Computed values

Within LDA (VWN), B27 titanium monosilicide is found to have a N(E) within ~0.2 eV of E$_{F}$ of 0.301 states/eV per atom.
Within LDA, zirconium disilicide (Cmcm, orthorhombic) is found to have a N(E) within ~0.2 eV of E$_{F}$ of 0.225 states/eV per atom.
Within PBE, Co2ZrSi2 (I4/mmm) is found to have a N(E) within ~0.2 eV of E$_{F}$ of 0.508 states/eV per atom.
The (110) surface of L10 AuCu (P4/mmm) (12.3 Å film) was studied in LDA (remark: doubtful), where its N(E) within ~0.2 eV of E$_{F}$ equals 0.267 states/eV per atom.
Within r2SCAN, the (110) surface of BaSrCa8 (P4/m) (12.4 Å film) is found to have a N(E) within ~0.2 eV of E$_{F}$ of 1.217 states/eV per atom.
Within LDA, the Ir$_{5}$Ru(010) surface (C2/m, monoclinic) (t$_{film}$ = 8.1 Å) (remark: doubtful) is found to have a N(E) within ~0.2 eV of E$_{F}$ of 1.158 states/eV per atom.
SSeTa$_{4}$ (P4mm, tetragonal) was studied in PBEsol, where its N(E) within ~0.2 eV of E$_{F}$ equals 0.526 states/eV per atom.
the AlGeSr(11-20) surface (P-6m2, hexagonal) (t$_{film}$ = 8.6 Å) was studied in PBEsol+SOC, where its N(E) within ~0.2 eV of E$_{F}$ equals 0.500 states/eV per atom.
A thin (100)-oriented layer of Pd$_{3}$Pt$_{2}$ (slab thickness ca. 8 Å, Miller indices {211} referred to the underlying cubic lattice) was studied in LDA, where its N(E) within ~0.2 eV of E$_{F}$ equals 2.073 states/eV per atom.
A thin (110)-oriented layer of ruthenium monoaluminide (roughly 12 Å in thickness, outermost Al sites occupied by Mg) was studied in PBEsol, where its N(E) within ~0.2 eV of E$_{F}$ equals 1.046 states/eV per atom.
the titanium(0001) surface (P6/mmm, hexagonal) (t$_{film}$ = 13.0 Å) was studied in PBE, where its N(E) within ~0.2 eV of E$_{F}$ equals 1.262 states/eV per atom.
Within PBE, TiMoN2 (P63/mmc) is found to have a N(E) within ~0.2 eV of E$_{F}$ of 0.608 states/eV per atom.
As$_{2}$MgSn (R3m, rhombohedral) was studied in PBEsol (remark: doubtful), where its N(E) within ~0.2 eV of E$_{F}$ equals 0.073 states/eV per atom.
Within PBE, the (100) surface of Mo3B2 (P4/mbm) (6.0 Å film) is found to have a N(E) within ~0.2 eV of E$_{F}$ of 0.501 states/eV per atom.
Within vdW-DF, a thin (010)-oriented layer of Mo$_{2}$W (slab thickness ca. 9 Å, Miller indices {110} in the underlying cubic lattice, Re substitution at the outermost Mo positions) is found to have a N(E) within ~0.2 eV of E$_{F}$ of 0.977 states/eV per atom.
Within PBEsol, the (110) surface of Ti2PtAu (P4/mmm) (4.0 Å film) is found to have a N(E) within ~0.2 eV of E$_{F}$ of 1.715 states/eV per atom.
the orthorhombic nickel monogermanide(100) surface (t$_{film}$ = 13.5 Å) was studied in PBE+rVV10L, where its N(E) within ~0.2 eV of E$_{F}$ equals 0.481 states/eV per atom.
The (100) surface of TiRuO4 (P-421m) (7.0 Å film) was studied in PBEsol, where its N(E) within ~0.2 eV of E$_{F}$ equals 0.782 states/eV per atom.
Within WC, the L12 Cu$_{3}$Pt(111) surface (t$_{film}$ = 8.6 Å) (remark: doubtful) is found to have a N(E) within ~0.2 eV of E$_{F}$ of 0.351 states/eV per atom.
Within PBE, the (110) surface of NaCr2S4 (P2/m) (9.0 Å film) is found to have a N(E) within ~0.2 eV of E$_{F}$ of 0.554 states/eV per atom, a spin polarization near the Fermi level of 100 % and a largest atomic spin magnetic moment of 2.603 μ_B.
The (10-10) surface of MnZnTe2 (P-3m1) (14.2 Å film) was studied in LDA, where its N(E) within ~0.2 eV of E$_{F}$ equals 0.428 states/eV per atom, its spin polarization near the Fermi level equals 0.90 % and its largest atomic spin magnetic moment equals 4.351 μ_B.
Within PBEsol, hexagonal close-packed elemental sodium is found to have a N(E) within ~0.2 eV of E$_{F}$ of 0.458 states/eV per atom and an average Fermi velocity of 10.66 10⁵ m/s.
the Cu$_{5}$Zn$_{2}$(11-20) surface (R-3m, rhombohedral) (t$_{film}$ = 5.3 Å) was studied in PBEsol, where its N(E) within ~0.2 eV of E$_{F}$ equals 0.312 states/eV per atom.
Within PBE+D3(BJ), the hcp elemental magnesium(0001) surface (P6$_{3}$/mmc, hexagonal) (t$_{film}$ = 5.2 Å) (remark: doubtful) is found to have a N(E) within ~0.2 eV of E$_{F}$ of 0.575 states/eV per atom.